DFT results

compound, symmetry, functional, result
La2RhAs2, P6_3/mmc, r2SCAN, magnetic moment per atom 0.00 Bohr magnetons per atom
AcAu2, P6/mmm, r2SCAN, D_calc 13.06 g/cc; E_hull (compound itself excluded from the hull) -64 meV per atom; cohesive energy of the solid 4.38 eV/atom; density of states at the Fermi level 0.57 per eV per atom
CsMn2PSe, I4mm, r2SCAN+rVV10, formation energy from the elements -0.95 eV/atom
IrCl2F4, P-1, r2SCAN, largest atomic magnetic moment 1.07 μB; μ_0M_s 0.00 T; energy by which FM order is favored over the best competing order -38 meV per magnetic atom